Computed values

Q: What does r2SCAN give for ZrS2 [P2_1/c]?
A: The formation energy per atom is -1.76 eV atom⁻¹.
Experiment gives ZrS2 (α, P-3m1) a formation enthalpy of -577.39 kJ/mol, or -1.9948 eV/atom (298 K).

Q: What does SevenNet-l3i5 (machine-learned potential) give for Zr2InC MAX phase [P6_3/mmc]?
A: The formation energy per atom is -0.73 eV atom⁻¹.